Simulation summary

Bi6WO12 (R-3, No. 148), lead substituting for bismuth by r2SCAN+rVV10 with HSE06 band edges → trap level Et − Ev (1+/1-) 1.01 eV, trap depth Ec − Et (1+/1-) 2.31 eV
SrMnO3 (C2221) by r2SCAN+U → hull distance 0.0 meV/atom, density 5.42 g/cc
antiperovskite Sc3InN (Pm-3m), (110) surface, ending in half a plane of Sc over ScInN by r²SCAN → surface energy 1.86 J/m²
La4Ge3S12 (R3c, No. 161), (11-20) surface, terminated by S (out of LaS2) over LaS (out of LaS2) and GeS, from the bulk band edges by HSE06 → conduction band minimum below the vacuum level 3.80 eV
InAl2P3 (Cc, No. 9), erbium substituting for indium, in the growth environment that most promotes this defect by r2SCAN with HSE06 band edges → ΔEf(q = 0) with the Fermi energy at the VBM 1.86 eV, ΔEf(q = -2) with the Fermi energy at the VBM 7.40 eV
BaHfF6 (barium hexafluorohafnate) (Cmme, No. 67), hafnium self-interstitial by r2SCAN with HSE06 band edges (remark: further charges may be stable) → ZPL position for hole capture by a center of charge +3 5.62 eV, E_rel (h⁺ capture at q = +3) 1.82 eV, mean phonon energy ħω for hole capture at q = +3 49 meV, Huang–Rhys factor (lower bound) for hole capture in the +3 charge state 37.1, ΔEb (classical, nonradiative hole capture, q = +3) 1.98 eV, luminescence band maximum for radiative capture of a hole by the defect with charge +3 3.80 eV
Ba3MgTa2O9 (P-3m1), O vacancy, site 6i at 0.17 0.83 0.68, in the growth that favours it most by r2SCAN with HSE06 band edges (remark: further charges may be stable) → ΔEf(q = +2) with the Fermi energy at the VBM -6.14 eV, ΔEf(q = +1) with the Fermi energy at the VBM -2.73 eV, ΔEf(q = 0) with the Fermi energy at the VBM 1.48 eV
Pt0.857Nb0.143Se2 (P-3m1, No. 164), chemically disordered alloy by r2SCAN+rVV10 → mixing enthalpy 32.7 meV/atom, solid-solution interaction parameter W 0.800 eV per shared site, density 8.54 g/cc, excess volume relative to Vegard's law 2.8 %